r2SCAN run on a-InGaZnO4 obtained at a quenching rate of 270 K ps⁻¹, In atom (bonded to 4 O; to 5 O without the defect; 3.24 Å from the defect) at an O vacancy holding two H (charge 0; as two H on metals; the missing O was bonded to 2 In and 2 Zn; nearest metals Zn at 1.8 Å, Zn at 2.0 Å, In at 2.2 Å, Ga at 3.4 Å and Ga at 3.5 Å) (remark: not checked against measurements; a learned potential made the glass; includes a lasting rearrangement of the glass; with the core hole its sign may differ) finished: initial-state indium 1s core-electron binding energy minus its mean value in the film without defects = -0.14 eV, In 1s binding energy shift in the initial-state approximation, relative to the same atom without the defect = -0.16 eV
r2SCAN + one-dimensional multiphonon theory with HSE06 coupling run on beta-Si3N4, N vacancy defect, N site with Si coordination number 3 and average bond distance 1.74 Å, supercell moment 1 μB for charge -2, 0 μB for charge -3 (remark: a lower electronic state was found; the repulsion is overstated; such values missed their lab check badly, and real capture can be far faster) finished: direct nonradiative multiphonon electron capture cross section at room temperature, initial charge state -2 = 6.8e-23 cm²
r2SCAN+rVV10 run on polar orthorhombic (Pca21) Hf0.5Zr0.5O2, (111) film at +2% biaxial strain, one quasi-random Hf16Zr16O64 cell, lowest unconstrained path found for polarization reversal in 32 formula units (remark: the saddle is unconfirmed) finished: saddle-point volume per cation site = 33.92 Å³, calculated energy gap (at the transition state) = 4.68 eV
LDA run on polar Pca2₁ Hf0.5Zr0.5O2 with cation-site Ta and anion-site N fractions of 3.12% and 1.56% respectively, fully relaxed Zr16Hf15TaO63N supercell, one special quasi-random structure finished: average low-frequency dielectric constant at constant strain = 23.2, low-frequency dielectric constant along [100], the long axis, at constant strain = 20.4, clamped static relative permittivity along b = 25.4, ε_33^S (static, polar axis c) = 23.6
r2SCAN run on monoclinic Ga2O3, F at the O position complexed with N at the O position, most stable configuration of each charge state (remark: the supercell may bias an open shell's anisotropy; not checked against measurements) finished: slope of defect formation energy vs. (001) biaxial tensile strain, charge state +1, Fermi level at VBM = -79 meV/%, dE_f/dε (uniaxial stress ∥ [100], tensile ε > 0, q = +1, E_F = E_VBM) = -1 meV/%
harmonic transition-state theory on rev-vdW-DF2 run on reaction WHF5* + H* → WF5* + H2* on the W(110) surface (remark: this method missed its lab check on barriers; only an estimate, as no saddle converged) finished: log10(k_f/s⁻¹) at 200 °C, per site at unit coverages = 7.6, log10(k_f/s⁻¹) at 300 °C, per site at unit coverages = 8.7, log10(k_f/s⁻¹) at 400 °C, per site at unit coverages = 9.5, base-10 logarithm of the per-site reverse rate constant in s⁻¹ at 300 °C and unit coverages = 6.3
r2SCAN+rVV10 run on otherwise bare Si(001)-(2×1) with one P atom immediately beneath the site, reaction SiH3* → SiH2* + H* (decomposition of an adsorbed fragment; the group's H moves to a surface Si atom that is three or more bonds from its site, and its Si atom bonds to a surface Si atom that is two bonds from its site) at the two atoms of one dimer (Si-SiH3 and Si-H), 2.36 nm² surface cell (remark: a bare dimer is flat rather than buckled in some state; its electronic state is in doubt) finished: d(H–Si) at the TS (bond formed) = 1.65 Å, d(Si–Si) at the TS (bond formed) = 4.23 Å, R(Si-H) in the transition-state geometry, bond broken = 1.96 Å, lower-bound estimate of the transition structure's imaginary frequency = 789 cm-1
rev-vdW-DF2 run on the reaction NH3* + I* → NH2* + HI* on N-terminated ε-TaN(10-11) (remark: this method missed its lab check) finished: E_act vs. separately adsorbed reactants = 2.24 eV
LDA on PBEsol geometries run on PtSi (space group Pnma), random distribution of platinum vacancies, 12.0 defects per 100 lattice sites, i.e. 24% of the Pt sublattice (remark: the perfect host distorts too; a cell changed shape, which a film might not allow) finished: N(E_F) = 0.26 states/(eV atom)
RPBE//r2SCAN+rVV10 run on fluorine-terminated m-HfO2(-111) with a F surface density of 18.3 nm⁻², ligand transfer F* + HCOOH → HCOO* + HF, which hands HCOO to a top Hf atom (originally bonded to 5 F and 3 O), 1.31 nm² surface cell (remark: r2SCAN+rVV10 missed its lab check on barriers; the product has a lower form; the saddle may be that of another motion; the starting site has a lower form; the surface is metastable, as it has a lower form) finished: E_a,overall (largest rise from any state to a later one, incl. desorption) = 1.63 eV
r2SCAN+rVV10 run on antipolar orthorhombic (Pbca) HfO2 with Al on 3.12% of the cation sites and F on 1.56% of the anion sites, stress-free, one quasi-random Hf31AlO63F cell (remark: not checked against measurements) finished: shortest pseudocubic lattice parameter = 4.984 Å, b_pc (a_pc ≤ b_pc ≤ c_pc) = 5.042 Å, longest edge of the pseudocubic cell = 5.211 Å
HSE06 run on regular Ga-O bond near the a-Al2O3/a-InGaZnO4 interface, 2.3 Å into the amorphous InGaZnO4 from interface 1, total charge 0, reaction: among the atoms of Ga-O + HF, a step that breaks Ga-O and O-H and forms O-H (remark: one path at one site in one model; a more direct path may be much lower; not checked against measurements) finished: forward reaction barrier = 0.40 eV, reverse energy barrier = 0.64 eV
LAK on r2SCAN geometries run on amorphous In-Ga oxide (In:Ga = 1:1), O atom (bonded to 1 In and 2 Ga at 1.85 to 2.09 Å), defect-free, quenched sample 1 (remark: such values missed their lab check; a learned potential made the glass; the sign means little, as η is near 1) finished: ¹⁷O QCC (C_Q) = 2.50 MHz
PBE0-D3(BJ) run on gas-phase reaction BiH2(tBu) → BiH2 + tBu (remark: not checked against measurements) finished: BDE at 298 K = 163.0 kJ/mol, entropy of reaction, ΔS_rxn (T = 298 K, P = 1 bar) = 179 J/(mol K)
r2SCAN on r2SCAN+rVV10 geometries run on bare (0001) surface of α-Al2O3, N atom (bonded to 2 C and Si, and to Al of the surface; one of 2 alike) of intact adsorbed SiH2(NEt2)2, 0.73 nm⁻² coverage (remark: partly dissociated, with a bond stretched by over 18%) finished: ground-state Bader charge of N = -1.55 e, Bader atomic charge q(N) in the core-hole final state, hole charge counted = -1.34 e, increase in the adsorbate's Bader electron population with the core hole (an overestimate of the charge transfer) = 0.14, initial-state ΔBE(N 1s) range across like atoms (max − min) = 0.15 eV
ωB97M-V//ωB97X-D3(BJ) run on gaseous Nb(vinyl)F4, name: tetrafluoro(vinyl)niobium finished: energy of the relaxed cation relative to the cation at the neutral geometry = -1.23 eV, anion relaxation energy (E_relaxed − E_neutral geometry) = -0.60 eV